DFT results

- diamond cubic Si [Fd-3m]: DFT-HSE06 theoretical band gap 1.29 eV; vs experiment: band gap = 1.14 eV (undoped)
- ω-Hf: PBE+SOC theoretical band gap 0.00 eV; vs experiment: Hf (hcp, P63/mmc): band gap = 0 eV (a metal, no gap)